- Ta2VWN4 in No. 156: MVS theoretical band gap 0.0 eV
- Zn2GeO4 in R-3: B3LYP theoretical band gap 4.2 eV [experiment: band gap = 4.68 eV]
- SiS2 in No. 14: HSE06 theoretical band gap 4.2 eV
- LiHf2Cl6 in P-31m, at 0.5 GPa: HISS theoretical band gap 0.0 eV
- HfZrMo4O16 in No. 5, P = 5 GPa: vdW-DF3-opt1 theoretical band gap 3.0 eV
- BaMg2LaFe in No. 123, -1% (001) biaxial strain: HSE06 theoretical band gap 0.0 eV
- RuGe2 in I4/mcm: r2SCAN+SOC theoretical band gap 0.0 eV
- Au4Ni in No. 139: HISS theoretical band gap 0.0 eV